crystal, case, theory, mean Ti-O bond length [Å], shortest intermolecular O-C contact [Å], shortest intermolecular H-H contact [Å], shortest intermolecular C-H contact [Å], shortest intermolecular Ti-C contact [Å]
solid Ti(C6H10NO2)2(OtBu)2 (C6H10NO2 has SMILES CC([O-])=CC(=O)N(C)C), "molecular crystal, space group C2/c, 2 formula units per primitive cell", rev-vdW-DF2, 1.974, 3.12, 2.26, 2.94, 4.03